First-principles data

| Crystal | System | Theory | Remark | dTS(Ir-C), breaking bond [Å] | Carbon-oxygen distance in the activated complex (bond being formed) [Å] | Absolute value of the transition-state imaginary frequency, frozen slab [cm-1] | q_Bader(ads) at the TS [e] | ZPVE correction to the forward barrier height [eV] |
|---|---|---|---|---|---|---|---|---|
| reaction Ir(MeCp)(cod)* + O* → Ir(MeCp)* + cyclo[CH(O)CH2CH2CHCHCH2CH2CH]* on Ir(111) precovered with 7.4 O per nm² | 1.61 nm² cell, cod: 1,5-cyclooctadiene | rev-vdW-DF2 | DFT didn't follow the whole path | 2.13 | 3.10 | 113 | 0.01 | -0.04 |